First-principles data

| Compound | Case | Method | Remark | Result |
|---|---|---|---|---|
| adsorbed Ti cluster of size n = 6 on an isolated MoS2 monolayer with a 1/16 fraction of S vacancies in its top S plane | most stable cluster geometry obtained, surface reaction not included | HSE06+D3(BJ)//r²SCAN+rVV10 | the same calculation in r2SCAN+rVV10 missed its lab check; each separated part has a vacancy of its own; rests on an intact structure that is metastable against reacting with the surface; the flat form isn't level | binding energy per atom against isolated adatoms (positive if bound) -1.65 eV; energy to split into adsorbed clusters of 4 and 2 atoms -1.40 eV |
| 6-atom Au cluster on the Mo(110) surface | most stable cluster geometry obtained, surface reaction not included | RPBE | the same calculation in r2SCAN+rVV10 missed its lab check | binding energy per atom against isolated adatoms (positive if bound) -0.04 eV; energy to detach one atom as an isolated adatom -0.18 eV; energy per atom relative to the bulk metal -0.65 eV; binding energy per atom against free atoms (positive if bound) 3.11 eV; energy to split into adsorbed clusters of 3 and 3 atoms -0.02 eV |
| Ag_4/O-TiN(111) (full O layer on the next N sites) | most stable cluster geometry obtained, surface reaction not included | GGA-PBEsol | the same calculation in r2SCAN+rVV10 missed its lab check; a cluster changed between flat and heaped in this method; an idealized termination | binding energy per atom against isolated adatoms (positive if bound) 0.71 eV; energy to detach one atom as an isolated adatom 0.79 eV; energy per atom relative to the bulk metal 1.28 eV; binding energy per atom against free atoms (positive if bound) 1.81 eV; energy to split into adsorbed clusters of 2 and 2 atoms 2.27 eV |
| Al_2/α-cristobalite SiO2(101) with 4.9 single Si–OH groups per nm² | most stable cluster geometry obtained, surface reaction not included | rev-vdW-DF2 | the same calculation in r2SCAN+rVV10 missed its lab check | binding energy per atom against isolated adatoms (positive if bound) 0.47 eV; energy to detach one atom as an isolated adatom 0.93 eV; energy per atom relative to the bulk metal 2.18 eV; binding energy per atom against free atoms (positive if bound) 1.16 eV |
| W_2/Si(100)-(2×1) with each dimer capped by one OH and one H, all OH groups lying along one side of the row | energetically lowest form found, including reactive binding to the surface | HSE06+D3(BJ)//r²SCAN+rVV10 | the same calculation in r2SCAN+rVV10 missed its lab check; an atom lies within the surface; it reacts with the surface, and a lower structure may well be missing | binding energy per atom against isolated adatoms (positive if bound) 0.67 eV; binding energy per atom against free atoms (positive if bound) 4.84 eV |
| 4-atom Al cluster on Ru(0001), with a full layer of H in fcc hollows | most stable cluster geometry obtained, surface reaction not included | RPBE | the same calculation in r2SCAN+rVV10 missed its lab check; a larger cell may hold a lower, longer shape; rests on an intact structure that is metastable against reacting with the surface | binding energy per atom against isolated adatoms (positive if bound) 0.47 eV; energy to detach one atom as an isolated adatom 0.51 eV; energy per atom relative to the bulk metal 0.35 eV; binding energy per atom against free atoms (positive if bound) 2.80 eV; energy to split into adsorbed clusters of 2 and 2 atoms 0.50 eV |
| 5-atom Ta cluster on bare θ-TaN(0001), ending in Ta | most stable cluster geometry obtained, surface reaction not included | GGA-PBEsol | the same calculation in r2SCAN+rVV10 missed its lab check | binding energy per atom against isolated adatoms (positive if bound) 0.90 eV; energy to detach one atom as an isolated adatom 1.16 eV; energy per atom relative to the bulk metal 0.69 eV; binding energy per atom against free atoms (positive if bound) 8.24 eV; energy to split into adsorbed clusters of 3 and 2 atoms 1.10 eV |
| Ru cluster of 6 atoms on the hydroxylated α-Al2O3(0001) surface, with 15.3 bridging OH per nm² | most stable cluster geometry obtained, surface reaction not included | GGA-PBEsol | the same calculation in r2SCAN+rVV10 missed its lab check; rests on an intact structure that is metastable against reacting with the surface | binding energy per atom against isolated adatoms (positive if bound) 3.81 eV; energy to detach one atom as an isolated adatom 5.41 eV |
| 5-atom Ru cluster on the Cu(100) surface | most stable cluster geometry obtained, surface reaction not included | GGA-PBEsol | the same calculation in r2SCAN+rVV10 missed its lab check; the program warned about an electronic state; its magnetic state differs between methods | binding energy per atom against isolated adatoms (positive if bound) 1.45 eV; energy to detach one atom as an isolated adatom 1.24 eV; energy per atom relative to the bulk metal 1.80 eV; binding energy per atom against free atoms (positive if bound) 5.97 eV; energy to split into adsorbed clusters of 3 and 2 atoms 2.63 eV |